Compound, Symmetry, Theory, Bulk modulus [GPa]
GaAlPN, P-4m2, PET-OMAD-S (machine-learned potential), 119
cubic NiIrBa2O6, Fm-3m, MACE-MPA-0 (machine-learned potential), 122
tetragonal Cu2La4O, I4/mmm, DFT-HSE06, 60
tetragonal Pt3TaMg2, P4/mmm, DFT-PBEsol, 162
rhombohedral SnCu4Sb10, R3m, PET-OMat-S (machine-learned potential), 33
orthorhombic MgHg3SeTe3, Pmm2, DFT-PBEsol, 42
tetragonal SnCa8GeP2, I4/mmm, MACE-MPA-0 (machine-learned potential), 37
BeCdZn4S2TeSe3, P1, DFT-PBEsol, 65